Computed values

otherwise clean Si(001)-(2×1) surface, band of the Si-H stretch of SiH bonded to three Si (2 modes per cell) at the reacting site before the step H* + H* → H2(g) (at the two atoms of one dimer (Si-H and Si-H)), 2.4 nm² cell; PBEsol (remark: not checked against measurements); integrated IR absorption intensity per cell, polarised along the surface normal: 20 km/mol
hydroxylated α-cristobalite SiO2(101) (single silanols, 4.9 OH/nm²), band of the rock of CH3 bonded to N (mixed with the symmetric N-C stretch of CH3 bonded to N; the 5th highest in wavenumber of 5 such; one mode per cell) at the reacting site after the step O-H* + SiMe2(NMe2)2 → O-SiMe(NMe2)2* + CH4, 1.6 nm² cell; PBEsol (remark: not checked against measurements; the product may have lower forms; rough, from few k-points); IIR per cell (in-plane, x + y): 98 km/mol